When PtNO2F6 (Cmmm, orthorhombic) is calculated with LDA, the electronic density of states near the Fermi level (within about 0.2 eV) is 0.795 states/eV per atom, the near-E_F spin polarization is -41.42 % and the maximum local spin moment is 0.344 μ_B.

When Li7Nb12N24 (P-1, triclinic) is calculated with SG4, the calculated band-gap energy is 0.00 eV.